cyclo-CH2CH2CH2CH2CHCH adsorbed on Ir(100) | optB88-vdW//rev-vdW-DF2 (remark: the same calculation in rev-vdW-DF2 missed its lab check on binding energies) | harmonic Gibbs free energy of adsorption at 10 Pa and 200 °C: -0.47 eV | harmonic Gibbs free energy of adsorption at 10 Pa and 300 °C: -0.20 eV | harmonic Gibbs free energy of adsorption at 10 Pa and 400 °C: 0.07 eV
CH3F adsorbed on Co/Si-terminated CoSi2(110) | optB88-vdW//rev-vdW-DF2 (remark: the same calculation in rev-vdW-DF2 missed its lab check on binding energies) | harmonic Gibbs free energy of adsorption at 10 Pa and 200 °C: 0.69 eV | harmonic Gibbs free energy of adsorption at 10 Pa and 300 °C: 0.89 eV | harmonic Gibbs free energy of adsorption at 10 Pa and 400 °C: 1.08 eV
CH3Br on the Sc/Si-terminated ScSi(010) surface (c < a < b setting) | RPBE//rev-vdW-DF2 (remark: the same calculation in rev-vdW-DF2 missed its lab check on binding energies) | harmonic Gibbs free energy of adsorption at 10 Pa and 200 °C: 0.90 eV | harmonic Gibbs free energy of adsorption at 10 Pa and 300 °C: 1.11 eV | harmonic Gibbs free energy of adsorption at 10 Pa and 400 °C: 1.32 eV
AlH2Cl on Al-terminated NiAl(100) | r²SCAN+rVV10//rev-vdW-DF2 (remark: the same calculation in rev-vdW-DF2 missed its lab check on binding energies) | harmonic Gibbs free energy of adsorption at 10 Pa and 200 °C: -1.71 eV | harmonic Gibbs free energy of adsorption at 10 Pa and 300 °C: -1.46 eV | harmonic Gibbs free energy of adsorption at 10 Pa and 400 °C: -1.21 eV
cyclo[C(CH3)(SiH3)CHCHCHCH] on the Si-terminated ZrSi2 (021) facet (axis convention c < a < b) | rev-vdW-DF2 (remark: this method missed its lab check on binding energies) | harmonic Gibbs free energy of adsorption at 10 Pa and 200 °C: 0.13 eV | harmonic Gibbs free energy of adsorption at 10 Pa and 300 °C: 0.44 eV | harmonic Gibbs free energy of adsorption at 10 Pa and 400 °C: 0.76 eV
PF3 on Si-terminated Mo5Si3(110) | r²SCAN+rVV10//rev-vdW-DF2 (remark: the same calculation in rev-vdW-DF2 missed its lab check on binding energies) | harmonic Gibbs free energy of adsorption at 10 Pa and 200 °C: -0.23 eV | harmonic Gibbs free energy of adsorption at 10 Pa and 300 °C: 0.02 eV | harmonic Gibbs free energy of adsorption at 10 Pa and 400 °C: 0.27 eV
AlH(CH3)I adsorbed on Al/Cu-terminated η2-CuAl(001) (axes b < c < a) | RPBE//rev-vdW-DF2 (remark: the same calculation in rev-vdW-DF2 missed its lab check on binding energies) | harmonic Gibbs free energy of adsorption at 10 Pa and 200 °C: -0.06 eV | harmonic Gibbs free energy of adsorption at 10 Pa and 300 °C: 0.22 eV | harmonic Gibbs free energy of adsorption at 10 Pa and 400 °C: 0.49 eV
Mo(C6H6)2 adsorbed on Mo/Si-terminated tetragonal MoSi2(110) | optB88-vdW//rev-vdW-DF2 (remark: the same calculation in rev-vdW-DF2 missed its lab check on binding energies) | harmonic Gibbs free energy of adsorption at 10 Pa and 200 °C: 0.26 eV | harmonic Gibbs free energy of adsorption at 10 Pa and 300 °C: 0.50 eV | harmonic Gibbs free energy of adsorption at 10 Pa and 400 °C: 0.74 eV
cyclo-CH(SiCl3)CHCHCHCH adsorbed on the Si/Ti-terminated Ti5Si3(0001) surface | optB88-vdW//rev-vdW-DF2 (remark: the same calculation in rev-vdW-DF2 missed its lab check on binding energies; the program warned about an electronic state) | harmonic Gibbs free energy of adsorption at 10 Pa and 200 °C: -0.75 eV | harmonic Gibbs free energy of adsorption at 10 Pa and 300 °C: -0.45 eV | harmonic Gibbs free energy of adsorption at 10 Pa and 400 °C: -0.15 eV
HCHO on the (100) surface of rhodium | rev-vdW-DF2 (remark: this method missed its lab check on binding energies) | harmonic Gibbs free energy of adsorption at 10 Pa and 200 °C: -0.25 eV | harmonic Gibbs free energy of adsorption at 10 Pa and 300 °C: 0.01 eV | harmonic Gibbs free energy of adsorption at 10 Pa and 400 °C: 0.27 eV
Si2Cl6 surface species on C54-TiSi2(131) with Si and Ti in the outermost layer (axis lengths a < b < c) | rev-vdW-DF2 (remark: this method missed its lab check on binding energies) | harmonic Gibbs free energy of adsorption at 10 Pa and 200 °C: 0.16 eV | harmonic Gibbs free energy of adsorption at 10 Pa and 300 °C: 0.42 eV | harmonic Gibbs free energy of adsorption at 10 Pa and 400 °C: 0.68 eV
Ni(CH2CHCH2)Cp adsorbed on Al-terminated Ni2Al3(10-11) | optB88-vdW//rev-vdW-DF2 (remark: the same calculation in rev-vdW-DF2 missed its lab check on binding energies) | harmonic Gibbs free energy of adsorption at 10 Pa and 200 °C: 0.03 eV | harmonic Gibbs free energy of adsorption at 10 Pa and 300 °C: 0.31 eV | harmonic Gibbs free energy of adsorption at 10 Pa and 400 °C: 0.58 eV